First-principles data

NaHZnP2O7 (P-1, triclinic), under uniaxial strain of +1.5% in the [100] direction
functional: GGA-PBE
electron band mass: 0.49 m_e

double perovskite Sr2ZnWO6 (P2_1/c, monoclinic), uniaxial ε_[010] = +1.5%, ε_⊥ = 0
functional: optB88-vdW
remark: doubtful
electron band mass: 1.94 m_e

hexagonal La2O3, -3% (0001) biaxial strain
functional: LDA
electron band mass: 1.20 m_e

rock-salt RbH (Fm-3m), -3% biaxial strain in the (001) plane
functional: LDA
electron band mass: 0.43 m_e

ordered InP0.75As0.25 (Cm, monoclinic)
functional: r²SCAN
electron band mass: 0.06 m_e

GeSi5N8 (Pm)
functional: GGA-PBEsol
electron band mass: 0.47 m_e

ordered Mg0.5Zn0.5I2 (P2/m, monoclinic)
functional: PBEsol+D3
electron band mass: 0.46 m_e

InGaAl5As7 (Cm)
functional: vdW-DF-C09
electron band mass: 0.08 m_e

SnHfO3 (R-3, rhombohedral), under biaxial strain of -4.5% in the (0001) plane, other dimensions fixed
functional: optB88-vdW
electron band mass: 0.95 m_e

Nb2O5 (Cmmm), -1% uniaxial strain along [001]
functional: GGA-PBE
remark: doubtful
electron band mass: 0.37 m_e
expt.: Nb2O5 (α): electron mass = 4 m_e (oxygen-deficient, n-type, Seebeck effect)

Sr2HfPbO6 (P4/mmm, tetragonal)
functional: GGA-PBE
electron band mass: 0.20 m_e

InGaAl2Sb4 (Cm)
functional: GGA-PBEsol
electron band mass: 0.03 m_e

ordered W0.25Mo0.75S2 (Pmm2, orthorhombic), under biaxial strain of +3% in the (010) plane, other dimensions fixed
functional: optB86b-vdW
electron band mass: 0.59 m_e

Li3As2SbO6 (C2/m, monoclinic)
functional: GGA-PBE
electron band mass: 0.42 m_e

ordered Hf0.25Ti0.75O2 (Pm, monoclinic), under biaxial strain of +2% in the (001) plane, other dimensions fixed
functional: GFN1-xTB (tight binding)
remark: doubtful: it relaxed to a cell whose proportions differ from the given one's by over 8%
electron band mass: 2.83 m_e

MgSn5O6 (P4mm, tetragonal), -0.8% (001) biaxial strain
functional: r2SCAN+D3(BJ)
electron band mass: 0.37 m_e

NaBH8O7 (P-1, triclinic), +1% (001) biaxial strain
functional: PBE+D3(BJ)
electron band mass: 2.51 m_e

PbCd3Se2Te2 (Pm, monoclinic)
functional: LDA
electron band mass: 0.25 m_e

cubic Sr2MgWO6
functional: GGA-PBEsol
remark: doubtful
electron band mass: 1.07 m_e

ordered In0.25Ga0.25Al0.5N (Cm, monoclinic)
functional: GGA-PBEsol
electron band mass: 0.19 m_e

ilmenite-type MgSnO3
functional: GGA-PBE
electron band mass: 0.26 m_e

GeSi2N4 (Pm, monoclinic)
functional: GGA-PBEsol
electron band mass: 0.49 m_e

ordered SrHf0.5Ti0.5O3 (Amm2, orthorhombic)
functional: GLLB-SC
electron band mass: 2.52 m_e

ordered In0.5Al0.5Sb (Cm, monoclinic), under uniaxial strain of -1% in the [001] direction
functional: GGA-PBE
electron band mass: 0.07 m_e

HfSiN2O (Cc)
functional: GGA-PBE
electron band mass: 0.83 m_e

Ca2ZrTiO6 (Pmm2)
functional: GGA-PBEsol
remark: doubtful
electron band mass: 0.96 m_e

WMo2S6 (P3m1), +2% uniaxial strain along [11-20], other dimensions held
functional: PBE+D3(BJ)
remark: doubtful
electron band mass: 0.67 m_e

AlCl3, two-dimensional structure, strained +2% along both in-plane axes
functional: GLLB-SC
remark: doubtful
electron band mass: 1.74 m_e

ordered HfS0.5Se1.5 (P3m1, trigonal)
functional: rev-vdW-DF2
electron band mass: 0.46 m_e

NaBiS2 (R-3m, rhombohedral), -1.6% (0001) biaxial strain
functional: GGA-PBEsol
electron band mass: 0.23 m_e

Föppl-structure LiO, under uniaxial strain of +1% in the [11-20] direction
functional: GGA-PBE
electron band mass: 0.92 m_e

CaAl2HfO6 (Imm2, orthorhombic), uniaxial ε_[100] = +2.4%, ε_⊥ = 0
functional: GGA-PBEsol
electron band mass: 1.07 m_e